DFT results

formula; symmetry; system; method; remark; ¹⁷O quadrupole coupling constant [MHz]; atomic spin population (Voronoi partitioning) [electrons]
alpha-quartz SiO2; P3221; Al_{Si}, charge 0, spin 1/2, about C1 symmetry, nucleus: O with 1 Si at 1.59 Å and 1 Al at 1.69 Å, 2.76 Å from the atom with the most spin; r2SCAN on HSE06 geometries; HSE06, which gave the structure, may spread the hole too far; -2.95; 0.084